Computed values

Task: estimate the PBEsol result for Y3ScAg4 [Im-3m].
Answer: theoretical bandgap energy 0.00 eV